Relaxed structures from a DFT study of SiH2I2 adsorbed on Si-terminated CoSi2(111) precovered with 3.6 CO per nm²

They can include metastable forms and reference structures, such as a clean host or a free molecule. Learned potentials proposed many of the starting structures, and made any amorphous part.

A slab (C4Co36H2I2O4Si73), relaxed in rev-vdW-DF2 with the first 54 atoms held:
121
Lattice="11.3475 0 0 -5.6737 9.8272 0 0 0 30" pbc="T T F"
Si 0 2.184 6
Si 3.783 2.184 6
Si 7.565 2.184 6
Si -1.891 5.46 6
Si 1.891 5.46 6
Si 5.674 5.46 6
Si -3.782 8.735 6
Si 0 8.735 6
Si 3.783 8.735 6
Co 1.891 1.092 6.772
Co 5.674 1.092 6.772
Co 9.456 1.092 6.772
Co 0 4.368 6.772
Co 3.783 4.368 6.772
Co 7.565 4.368 6.772
Co -1.891 7.643 6.772
Co 1.891 7.643 6.772
Co 5.674 7.643 6.772
Si 0 0 7.544
Si 3.783 0 7.544
Si 7.565 0 7.544
Si -1.891 3.276 7.544
Si 1.891 3.276 7.544
Si 5.674 3.276 7.544
Si -3.783 6.552 7.544
Si 0 6.552 7.544
Si 3.783 6.552 7.544
Si 1.891 1.092 9.088
Si 5.674 1.092 9.088
Si 9.456 1.092 9.088
Si 0 4.368 9.088
Si 3.783 4.368 9.088
Si 7.565 4.368 9.088
Si -1.891 7.643 9.088
Si 1.891 7.643 9.088
Si 5.674 7.643 9.088
Co 0 0 9.861
Co 3.783 0 9.861
Co 7.565 0 9.861
Co -1.891 3.276 9.861
Co 1.891 3.276 9.861
Co 5.674 3.276 9.861
Co -3.783 6.552 9.861
Co 0 6.552 9.861
Co 3.783 6.552 9.861
Si 0 2.184 10.633
Si 3.783 2.184 10.633
Si 7.565 2.184 10.633
Si -1.891 5.46 10.633
Si 1.891 5.46 10.633
Si 5.674 5.46 10.633
Si -3.782 8.735 10.633
Si 0 8.735 10.633
Si 3.783 8.735 10.633
Si -0.007 0.03 12.162
Si 3.748 -0.001 12.161
Si 1.898 3.27 12.161
Si 5.645 3.292 12.179
Si 9.443 3.263 12.177
Si 3.758 6.547 12.169
Si -3.776 6.565 12.177
Si -0.011 6.575 12.167
Si 1.895 9.824 12.166
Co 7.532 2.176 12.948
Co -1.88 5.455 12.947
Co 3.794 8.732 12.943
Co -0.016 8.764 12.943
Co 0.01 2.204 12.997
Co 3.77 2.166 13
Co 1.864 5.454 12.95
Co 5.663 5.487 12.952
Co -3.816 8.754 12.996
Si 5.658 1.096 13.722
Si 9.441 1.098 13.686
Si -0.009 4.379 13.722
Si 3.769 4.379 13.696
Si 7.553 4.374 13.68
Si -1.902 7.648 13.689
Si 5.656 7.65 13.724
Si 1.878 7.652 13.674
Si 1.877 1.101 13.75
Si 7.488 2.17 15.232
Si -1.865 5.445 15.228
Si 1.828 5.48 15.228
Si 5.653 5.522 15.242
Si 3.779 8.706 15.214
Si 0 8.783 15.213
Si -0.01 2.24 15.277
Si 3.783 2.172 15.285
Si -3.844 8.738 15.273
Co 9.425 1.107 15.993
Co 3.763 4.39 16.008
Co 7.545 4.379 15.985
Co -1.913 7.652 16.002
Co 1.866 7.663 15.992
Co 1.862 1.106 16.379
Co 5.642 1.108 16.37
Co -0.025 4.378 16.371
Co 5.657 7.662 16.364
Si 11.219 0.066 16.623
Si 9.327 3.239 16.639
Si -3.712 6.494 16.646
Si -1.912 9.733 16.626
Si 1.957 9.788 16.646
Si 1.96 3.356 16.651
Si 5.662 3.396 16.671
Si 3.675 6.526 16.67
Si -0.015 6.665 16.655
C 5.656 0.96 18.105
C 1.85 1.066 18.123
C -0.131 4.32 18.108
C 5.807 7.771 18.098
O 5.924 7.887 19.25
O 5.651 0.837 19.263
O 1.847 1.041 19.287
H 2.859 3.56 19.34
O -0.189 4.268 19.27
I 5.911 4.329 19.994
I 2.607 6.665 20.167
Si 3.484 4.386 20.407
H 3.214 3.897 21.784

A slab (C4Co36H2I2O4Si73), relaxed in rev-vdW-DF2 with the first 54 atoms held:
121
Lattice="11.3475 0 0 -5.6737 9.8272 0 0 0 30" pbc="T T F"
Si 0 2.184 6
Si 3.783 2.184 6
Si 7.565 2.184 6
Si -1.891 5.46 6
Si 1.891 5.46 6
Si 5.674 5.46 6
Si -3.782 8.735 6
Si 0 8.735 6
Si 3.783 8.735 6
Co 1.891 1.092 6.772
Co 5.674 1.092 6.772
Co 9.456 1.092 6.772
Co 0 4.368 6.772
Co 3.783 4.368 6.772
Co 7.565 4.368 6.772
Co -1.891 7.643 6.772
Co 1.891 7.643 6.772
Co 5.674 7.643 6.772
Si 0 0 7.544
Si 3.783 0 7.544
Si 7.565 0 7.544
Si -1.891 3.276 7.544
Si 1.891 3.276 7.544
Si 5.674 3.276 7.544
Si -3.783 6.552 7.544
Si 0 6.552 7.544
Si 3.783 6.552 7.544
Si 1.891 1.092 9.088
Si 5.674 1.092 9.088
Si 9.456 1.092 9.088
Si 0 4.368 9.088
Si 3.783 4.368 9.088
Si 7.565 4.368 9.088
Si -1.891 7.643 9.088
Si 1.891 7.643 9.088
Si 5.674 7.643 9.088
Co 0 0 9.861
Co 3.783 0 9.861
Co 7.565 0 9.861
Co -1.891 3.276 9.861
Co 1.891 3.276 9.861
Co 5.674 3.276 9.861
Co -3.783 6.552 9.861
Co 0 6.552 9.861
Co 3.783 6.552 9.861
Si 0 2.184 10.633
Si 3.783 2.184 10.633
Si 7.565 2.184 10.633
Si -1.891 5.46 10.633
Si 1.891 5.46 10.633
Si 5.674 5.46 10.633
Si -3.782 8.735 10.633
Si 0 8.735 10.633
Si 3.783 8.735 10.633
Si 3.77 6.555 12.149
Si 7.568 0.003 12.161
Si 11.323 0 12.161
Si 1.901 3.288 12.178
Si 5.644 3.288 12.178
Si 9.447 3.265 12.184
Si -3.795 6.577 12.168
Si -0.009 6.578 12.167
Si -1.903 9.819 12.172
Co 0.012 2.179 12.948
Co -1.901 5.47 12.907
Co 5.659 5.487 12.95
Co 3.773 2.165 13.003
Co 7.534 2.182 12.952
Co 1.881 5.487 12.952
Co 3.772 8.715 12.989
Co -3.817 8.755 12.996
Co 0.013 8.757 12.993
Si 1.876 1.1 13.748
Si 5.665 1.1 13.747
Si 9.445 1.101 13.675
Si -0.014 4.375 13.678
Si 3.768 4.378 13.7
Si 7.552 4.379 13.679
Si -1.903 7.65 13.681
Si 1.88 7.649 13.72
Si 5.657 7.648 13.723
Si 0.002 2.216 15.23
Si 7.524 2.22 15.236
Si -1.915 5.453 15.171
Si 1.841 5.514 15.224
Si 5.676 5.516 15.225
Si 3.761 2.184 15.295
Si -3.847 8.737 15.279
Si 0.02 8.741 15.276
Si 3.758 8.695 15.264
Co 9.437 1.102 15.973
Co -0.025 4.38 16.006
Co 3.759 4.385 16.013
Co 7.544 4.388 16.007
Co -1.912 7.66 15.983
Co 1.872 1.109 16.367
Co 5.65 1.112 16.373
Co 1.864 7.665 16.38
Co 5.65 7.66 16.381
Si 7.633 0.078 16.631
Si 11.237 0.074 16.627
Si 9.433 3.299 16.649
Si -1.912 9.735 16.626
Si 1.861 3.404 16.658
Si 5.662 3.407 16.656
Si -3.701 6.505 16.675
Si -0.126 6.497 16.665
Si 3.754 6.461 16.654
C 1.874 1.134 18.112
C 5.581 1.156 18.116
C 1.785 7.68 18.122
C 5.62 7.679 18.123
O 1.87 1.137 19.276
O 5.527 1.177 19.279
O 1.741 7.702 19.285
O 5.576 7.697 19.287
H 6.586 4.353 19.573
I 9.157 2.414 19.955
I -2.327 6.434 20.078
Si 7.757 4.371 20.491
H 7.381 4.296 21.925

A slab (C4Co36H2I2O4Si73), relaxed in rev-vdW-DF2 with the first 54 atoms held:
121
Lattice="11.3475 0 0 -5.6737 9.8272 0 0 0 30" pbc="T T F"
Si 0 2.184 6
Si 3.783 2.184 6
Si 7.565 2.184 6
Si -1.891 5.46 6
Si 1.891 5.46 6
Si 5.674 5.46 6
Si -3.782 8.735 6
Si 0 8.735 6
Si 3.783 8.735 6
Co 1.891 1.092 6.772
Co 5.674 1.092 6.772
Co 9.456 1.092 6.772
Co 0 4.368 6.772
Co 3.783 4.368 6.772
Co 7.565 4.368 6.772
Co -1.891 7.643 6.772
Co 1.891 7.643 6.772
Co 5.674 7.643 6.772
Si 0 0 7.544
Si 3.783 0 7.544
Si 7.565 0 7.544
Si -1.891 3.276 7.544
Si 1.891 3.276 7.544
Si 5.674 3.276 7.544
Si -3.783 6.552 7.544
Si 0 6.552 7.544
Si 3.783 6.552 7.544
Si 1.891 1.092 9.088
Si 5.674 1.092 9.088
Si 9.456 1.092 9.088
Si 0 4.368 9.088
Si 3.783 4.368 9.088
Si 7.565 4.368 9.088
Si -1.891 7.643 9.088
Si 1.891 7.643 9.088
Si 5.674 7.643 9.088
Co 0 0 9.861
Co 3.783 0 9.861
Co 7.565 0 9.861
Co -1.891 3.276 9.861
Co 1.891 3.276 9.861
Co 5.674 3.276 9.861
Co -3.783 6.552 9.861
Co 0 6.552 9.861
Co 3.783 6.552 9.861
Si 0 2.184 10.633
Si 3.783 2.184 10.633
Si 7.565 2.184 10.633
Si -1.891 5.46 10.633
Si 1.891 5.46 10.633
Si 5.674 5.46 10.633
Si -3.782 8.735 10.633
Si 0 8.735 10.633
Si 3.783 8.735 10.633
Si 0.002 0.002 12.161
Si 1.882 3.264 12.183
Si 5.681 3.286 12.18
Si 9.425 3.287 12.178
Si -0.009 6.577 12.167
Si 3.773 6.577 12.168
Si 7.553 6.557 12.15
Si -1.917 9.826 12.16
Si 1.88 9.816 12.171
Co -0.032 2.18 12.95
Co -1.903 5.489 12.945
Co 1.883 5.469 12.908
Co 3.792 2.175 12.951
Co 7.552 2.162 13.002
Co 5.664 5.487 12.951
Co -3.795 8.718 12.993
Co -0.033 8.755 12.997
Co 3.794 8.755 12.994
Si 1.878 1.101 13.683
Si 5.657 1.099 13.75
Si 9.446 1.099 13.745
Si -0.013 4.379 13.675
Si 3.771 4.374 13.676
Si 7.553 4.378 13.69
Si -1.908 7.65 13.722
Si 1.88 7.648 13.686
Si 5.662 7.648 13.722
Si -0.046 2.225 15.229
Si 3.784 2.214 15.234
Si -1.889 5.521 15.219
Si 1.874 5.45 15.172
Si 5.628 5.512 15.23
Si 7.541 2.186 15.296
Si -3.81 8.695 15.267
Si -0.064 8.733 15.277
Si 3.801 8.736 15.275
Co 1.865 1.109 15.989
Co -0.023 4.389 15.999
Co 3.766 4.379 15.999
Co 7.546 4.388 15.994
Co 1.869 7.657 15.994
Co 5.651 1.105 16.381
Co 9.427 1.112 16.363
Co -1.916 7.666 16.377
Co 5.643 7.668 16.385
Si 0.06 0.084 16.623
Si 3.663 0.073 16.629
Si 1.869 3.306 16.635
Si 1.873 9.735 16.62
Si -1.906 3.411 16.651
Si 5.651 3.399 16.676
Si 0.08 6.501 16.669
Si 3.66 6.494 16.677
Si 7.535 6.461 16.659
C 5.647 0.959 18.117
C 9.383 1.174 18.107
C -1.864 7.642 18.12
C 5.586 7.788 18.125
O 5.632 0.826 19.274
O 9.351 1.205 19.27
H 3.199 2.834 19.314
O -1.844 7.63 19.283
O 5.555 7.894 19.283
I 5.994 4.313 20
I 2.235 5.829 20.097
Si 3.608 3.811 20.361
H 3.44 3.29 21.741

A slab (C4Co36H2I2O4Si73), relaxed in rev-vdW-DF2 with the first 54 atoms held:
121
Lattice="11.3475 0 0 -5.6737 9.8272 0 0 0 30" pbc="T T F"
Si 0 2.184 6
Si 3.783 2.184 6
Si 7.565 2.184 6
Si -1.891 5.46 6
Si 1.891 5.46 6
Si 5.674 5.46 6
Si -3.782 8.735 6
Si 0 8.735 6
Si 3.783 8.735 6
Co 1.891 1.092 6.772
Co 5.674 1.092 6.772
Co 9.456 1.092 6.772
Co 0 4.368 6.772
Co 3.783 4.368 6.772
Co 7.565 4.368 6.772
Co -1.891 7.643 6.772
Co 1.891 7.643 6.772
Co 5.674 7.643 6.772
Si 0 0 7.544
Si 3.783 0 7.544
Si 7.565 0 7.544
Si -1.891 3.276 7.544
Si 1.891 3.276 7.544
Si 5.674 3.276 7.544
Si -3.783 6.552 7.544
Si 0 6.552 7.544
Si 3.783 6.552 7.544
Si 1.891 1.092 9.088
Si 5.674 1.092 9.088
Si 9.456 1.092 9.088
Si 0 4.368 9.088
Si 3.783 4.368 9.088
Si 7.565 4.368 9.088
Si -1.891 7.643 9.088
Si 1.891 7.643 9.088
Si 5.674 7.643 9.088
Co 0 0 9.861
Co 3.783 0 9.861
Co 7.565 0 9.861
Co -1.891 3.276 9.861
Co 1.891 3.276 9.861
Co 5.674 3.276 9.861
Co -3.783 6.552 9.861
Co 0 6.552 9.861
Co 3.783 6.552 9.861
Si 0 2.184 10.633
Si 3.783 2.184 10.633
Si 7.565 2.184 10.633
Si -1.891 5.46 10.633
Si 1.891 5.46 10.633
Si 5.674 5.46 10.633
Si -3.782 8.735 10.633
Si 0 8.735 10.633
Si 3.783 8.735 10.633
Si -0.016 6.553 12.145
Si -0.006 0.01 12.189
Si -1.879 3.292 12.178
Si 1.875 3.298 12.161
Si 5.65 3.274 12.172
Si -3.773 6.573 12.179
Si 3.758 6.551 12.168
Si -1.89 9.825 12.161
Si 1.868 9.826 12.166
Co 3.751 2.181 12.948
Co 7.56 2.19 12.907
Co 5.665 5.468 12.907
Co 0.013 2.203 13.008
Co -1.881 5.477 13.004
Co 1.86 5.477 12.994
Co -0.01 8.716 12.989
Co 3.753 8.733 12.95
Co -3.767 8.757 13.004
Si 5.662 1.103 13.668
Si 9.442 1.099 13.695
Si -0.01 4.378 13.749
Si 3.774 4.375 13.68
Si 7.547 4.372 13.678
Si -1.898 7.65 13.745
Si 1.878 7.65 13.717
Si 5.66 7.65 13.683
Si 1.885 1.103 13.755
Si 3.764 2.201 15.223
Si 7.52 2.208 15.169
Si 5.647 5.449 15.173
Si 3.708 8.72 15.235
Si -0.014 2.204 15.302
Si -1.943 5.455 15.282
Si 1.89 5.49 15.265
Si -3.792 8.755 15.297
Si 0.003 8.754 15.258
Co 5.649 1.1 15.982
Co 9.428 1.099 16.008
Co 3.759 4.381 16.006
Co 7.531 4.375 16.007
Co 5.645 7.658 15.986
Co 1.861 1.104 16.384
Co -0.03 4.376 16.386
Co 1.86 7.649 16.37
Co -1.922 7.656 16.386
Si 3.849 0.077 16.649
Si -0.031 6.56 16.569
Si 5.545 9.773 16.648
Si 7.543 0.134 16.667
Si 9.309 3.215 16.678
Si 1.968 3.336 16.661
Si 5.657 3.286 16.657
Si 3.868 6.511 16.679
Si 7.419 6.496 16.668
C 1.744 1.061 18.124
C -0.099 4.332 18.128
C -2.012 7.654 18.129
C 1.816 7.712 18.111
O 1.677 1.046 19.286
O -0.129 4.326 19.291
O -2.053 7.658 19.292
O 1.753 7.74 19.273
H 2.74 4.124 19.54
I 5.112 6.261 20.009
I 5.317 2.243 20.098
Si 3.876 4.192 20.497
H 3.449 4.197 21.919

A slab (C4Co36H2I2O4Si73), relaxed in rev-vdW-DF2 with the first 54 atoms held:
121
Lattice="11.3475 0 0 -5.6737 9.8272 0 0 0 30" pbc="T T F"
Si 0 2.184 6
Si 3.783 2.184 6
Si 7.565 2.184 6
Si -1.891 5.46 6
Si 1.891 5.46 6
Si 5.674 5.46 6
Si -3.782 8.735 6
Si 0 8.735 6
Si 3.783 8.735 6
Co 1.891 1.092 6.772
Co 5.674 1.092 6.772
Co 9.456 1.092 6.772
Co 0 4.368 6.772
Co 3.783 4.368 6.772
Co 7.565 4.368 6.772
Co -1.891 7.643 6.772
Co 1.891 7.643 6.772
Co 5.674 7.643 6.772
Si 0 0 7.544
Si 3.783 0 7.544
Si 7.565 0 7.544
Si -1.891 3.276 7.544
Si 1.891 3.276 7.544
Si 5.674 3.276 7.544
Si -3.783 6.552 7.544
Si 0 6.552 7.544
Si 3.783 6.552 7.544
Si 1.891 1.092 9.088
Si 5.674 1.092 9.088
Si 9.456 1.092 9.088
Si 0 4.368 9.088
Si 3.783 4.368 9.088
Si 7.565 4.368 9.088
Si -1.891 7.643 9.088
Si 1.891 7.643 9.088
Si 5.674 7.643 9.088
Co 0 0 9.861
Co 3.783 0 9.861
Co 7.565 0 9.861
Co -1.891 3.276 9.861
Co 1.891 3.276 9.861
Co 5.674 3.276 9.861
Co -3.783 6.552 9.861
Co 0 6.552 9.861
Co 3.783 6.552 9.861
Si 0 2.184 10.633
Si 3.783 2.184 10.633
Si 7.565 2.184 10.633
Si -1.891 5.46 10.633
Si 1.891 5.46 10.633
Si 5.674 5.46 10.633
Si -3.782 8.735 10.633
Si 0 8.735 10.633
Si 3.783 8.735 10.633
Si -0.009 0.03 12.162
Si 7.57 -0.001 12.165
Si 1.898 3.269 12.161
Si 5.647 3.292 12.178
Si 9.442 3.264 12.177
Si 3.756 6.548 12.167
Si -3.777 6.565 12.179
Si -0.015 6.576 12.166
Si -1.924 9.823 12.161
Co 7.535 2.179 12.95
Co 1.859 5.456 12.945
Co 3.791 8.732 12.945
Co -0.012 8.764 12.944
Co 0.01 2.204 12.996
Co 3.773 2.162 12.996
Co -1.885 5.454 12.952
Co 5.662 5.488 12.951
Co -3.818 8.754 12.996
Si 1.877 1.099 13.748
Si 5.664 1.095 13.722
Si 9.441 1.099 13.688
Si -0.014 4.38 13.72
Si 3.767 4.377 13.682
Si 7.55 4.375 13.69
Si -1.902 7.649 13.685
Si 1.877 7.651 13.681
Si 5.655 7.651 13.724
Si 7.494 2.175 15.233
Si -1.875 5.45 15.241
Si 1.819 5.477 15.216
Si 5.65 5.523 15.241
Si 3.779 8.706 15.214
Si 0.003 8.781 15.215
Si -0.009 2.24 15.274
Si 3.792 2.163 15.279
Si -3.844 8.739 15.279
Co 9.429 1.107 15.998
Co 3.758 4.384 15.983
Co 7.537 4.384 16.003
Co -1.912 7.657 15.99
Co 1.868 7.657 16.011
Co 1.867 1.107 16.373
Co 5.654 1.107 16.37
Co -0.027 4.376 16.367
Co 5.651 7.66 16.368
Si 11.231 0.068 16.619
Si 9.331 3.244 16.645
Si 1.963 3.352 16.629
Si 3.669 6.508 16.649
Si -1.904 9.732 16.633
Si 1.963 9.786 16.645
Si 5.655 3.395 16.664
Si -3.719 6.508 16.673
Si -0.024 6.662 16.658
C 5.718 0.974 18.105
C 1.891 1.102 18.118
C 0.002 4.271 18.105
C 5.529 7.781 18.103
O 5.755 0.863 19.264
O 1.91 1.098 19.282
O 0.042 4.175 19.265
O 5.432 7.895 19.258
H 8.231 3.291 19.42
I 5.214 4.307 20.024
I -2.714 6.45 20.022
Si 7.642 4.233 20.413
H 7.9 3.842 21.822

A slab (C4Co36O4Si72), relaxed in rev-vdW-DF2 with the first 54 atoms held:
116
Lattice="11.3475 0 0 -5.6737 9.8272 0 0 0 30" pbc="T T F"
Si 0 2.184 6
Si 3.783 2.184 6
Si 7.565 2.184 6
Si -1.891 5.46 6
Si 1.891 5.46 6
Si 5.674 5.46 6
Si -3.782 8.735 6
Si 0 8.735 6
Si 3.783 8.735 6
Co 1.891 1.092 6.772
Co 5.674 1.092 6.772
Co 9.456 1.092 6.772
Co 0 4.368 6.772
Co 3.783 4.368 6.772
Co 7.565 4.368 6.772
Co -1.891 7.643 6.772
Co 1.891 7.643 6.772
Co 5.674 7.643 6.772
Si 0 0 7.544
Si 3.783 0 7.544
Si 7.565 0 7.544
Si -1.891 3.276 7.544
Si 1.891 3.276 7.544
Si 5.674 3.276 7.544
Si -3.783 6.552 7.544
Si 0 6.552 7.544
Si 3.783 6.552 7.544
Si 1.891 1.092 9.088
Si 5.674 1.092 9.088
Si 9.456 1.092 9.088
Si 0 4.368 9.088
Si 3.783 4.368 9.088
Si 7.565 4.368 9.088
Si -1.891 7.643 9.088
Si 1.891 7.643 9.088
Si 5.674 7.643 9.088
Co 0 0 9.861
Co 3.783 0 9.861
Co 7.565 0 9.861
Co -1.891 3.276 9.861
Co 1.891 3.276 9.861
Co 5.674 3.276 9.861
Co -3.783 6.552 9.861
Co 0 6.552 9.861
Co 3.783 6.552 9.861
Si 0 2.184 10.633
Si 3.783 2.184 10.633
Si 7.565 2.184 10.633
Si -1.891 5.46 10.633
Si 1.891 5.46 10.633
Si 5.674 5.46 10.633
Si -3.782 8.735 10.633
Si 0 8.735 10.633
Si 3.783 8.735 10.633
Si 7.567 0.002 12.162
Si 11.324 0 12.162
Si 1.9 3.288 12.178
Si 5.645 3.287 12.178
Si 9.447 3.264 12.182
Si -3.792 6.577 12.167
Si -0.009 6.578 12.167
Si 3.771 6.558 12.15
Si -1.902 9.818 12.172
Co -1.9 5.469 12.908
Co 1.882 5.489 12.949
Co 5.661 5.488 12.947
Co 0.011 2.177 12.95
Co 3.773 2.165 13
Co 7.534 2.179 12.95
Co 3.772 8.719 12.99
Co -3.813 8.754 12.996
Co 0.011 8.754 12.996
Si 1.877 1.099 13.748
Si 5.665 1.099 13.747
Si 9.445 1.102 13.685
Si -0.012 4.376 13.676
Si 3.77 4.379 13.696
Si 7.553 4.377 13.676
Si -1.902 7.648 13.69
Si 1.882 7.65 13.721
Si 5.658 7.65 13.723
Si 0.001 2.217 15.231
Si 7.523 2.219 15.231
Si -1.912 5.447 15.169
Si 1.845 5.516 15.221
Si 5.678 5.517 15.22
Si 3.763 2.187 15.292
Si -3.844 8.735 15.278
Si 0.019 8.735 15.278
Si 3.761 8.701 15.265
Co 9.435 1.11 15.992
Co -0.019 4.382 16.002
Co 3.761 4.388 16.007
Co 7.541 4.385 16.001
Co -1.913 7.654 16.002
Co 1.874 1.107 16.364
Co 5.648 1.108 16.364
Co 1.868 7.666 16.371
Co 5.652 7.666 16.369
Si 7.632 0.077 16.63
Si 11.239 0.076 16.629
Si 9.435 3.305 16.643
Si 3.761 6.465 16.649
Si -1.911 9.736 16.622
Si 1.865 3.404 16.653
Si 5.66 3.405 16.651
Si -3.704 6.498 16.668
Si -0.121 6.497 16.668
C 1.896 1.151 18.111
C 5.626 1.151 18.111
C 1.817 7.666 18.116
C 5.717 7.67 18.114
O 1.912 1.166 19.273
O 5.612 1.167 19.272
O 1.795 7.676 19.278
O 5.746 7.682 19.275
